First-principles data

compound  system  method  remark  result
hexagonal wurtzite ZnO having Na on 4.17% of its cation sites and compensating vacancies on 2.08% of its O sites  stress-free, one quasi-random Zn46Na2O47 cell  r2SCAN meta-GGA  the same calculation in HSE06 missed its lab check  calculated band-gap energy (counting any defect levels) 1.2 eV
heterostructure of monolayer WS2 on polar monolayer CuInP2Se6  2×2 on 1×1 cells, the polar layer strained to fit, the polar layer's dipole away from WS2, which lies on its side without the Cu  optB86b-vdW  not checked against measurements  calculated band-gap energy 1.0 eV
Ge:ZrO2, monoclinic P21/c, with Ge on 6.25% of cation sites and uncompensated V_O on 1.56% of O sites  stress-free, one quasi-random Zr30Ge2O63 cell  DFT-LDA  not checked against measurements  calculated band-gap energy (counting any defect levels) 2.3 eV
wurtzite AlN with La on 16.7% of the cation sites  (0001) film at -3% biaxial strain, one quasi-random Al40La8N48 cell, lowest unconstrained path found for polarization reversal in 48 formula units  HSE06 on r2SCAN+rVV10 geometries  -  calculated band-gap energy (at the transition state) 3.5 eV
α-PbO2-type TiO2 co-doped with 1 Ta on Ti sites and 1 N on O sites in 16 formula units  lowest arrangement found, stress-free, space group P1  HSE06 on r2SCAN+rVV10 geometries  not checked against measurements; the α-PbO2-type cell's phonons weren't tested  calculated band-gap energy 3.6 eV
anatase-type TiO2 with Ti-site co-doping by 1 Al and 1 P per 16 formula units  lowest arrangement found, stress-free, space group P1  r2SCAN+rVV10  not checked against measurements  calculated band-gap energy 2.5 eV
tetragonal (P42/nmc) Hf0.5Zr0.5O2 with Ga on 12.5% of the cation sites and Ta on 12.5% of the cation sites  stress-free, one quasi-random Hf12Zr12Ga4Ta4O64 cell  HSE06 hybrid DFT  not checked against measurements; the tetragonal cell is distorted, and is tetragonal only on average  calculated band-gap energy (counting any defect levels) 5.5 eV
Ruddlesden-Popper Sr4Ti3O10  (001) film at -3% biaxial strain, space group Cmce  HSE06 on r2SCAN+rVV10 geometries  not checked against measurements; the Ruddlesden-Popper cell can't hold tilts that may lower it  calculated band-gap energy 3.8 eV